Task: estimate the LAK on r²SCAN geometries result for an O atom (bonded to 1 In, 1 Ga and 1 Zn; 3.97 Å from the defect) at an O vacancy holding one H (charge +1; as H on metal; the missing O was bonded to 2 In and 1 Zn; nearest metals Zn at 2.1 Å, In at 2.1 Å, In at 2.1 Å, Ga at 3.0 Å and Zn at 3.5 Å) in amorphous InGaZnO4 (cooled at 3 K/ps) (remark: such values missed their lab check; a learned potential made the glass).
Answer: ¹⁷O NMR quadrupolar coupling parameter C_Q 4.02 MHz

Q: What does HSE06 on r²SCAN geometries give for a Ga atom (bonded to 5 O at 1.88 to 2.13 Å) in amorphous In-Ga oxide (In:Ga = 1:1) (defect-free, quenched sample 1) (remark: such values missed their lab check; a learned potential made the glass)?
A: The ⁷¹Ga C_Q is 13.0 MHz.